Calculated properties

rhombohedral BiSbSeTe₂ (space group R-3m), sheet, 1-layer slab by MACE-MPA-0+D3(BJ) (machine-learned potential) => cleavage energy 0.4 J m⁻²
trigonal CdPb₂I₆ (space group P-31m), sheet, 2-layer by PET-OMAD-S+D3(BJ) (machine-learned potential) => cleavage energy 0.3 J m⁻²
monoclinic SnWS₄ (space group C2/m), sheet, 2-layer by rev-vdW-DF2 (remark: doubtful) => cleavage energy 0.3 J m⁻²
Pt2Se3Te (space group C2/m), sheet, 3 layers by r²SCAN+rVV10 => cleavage energy 0.4 J m⁻²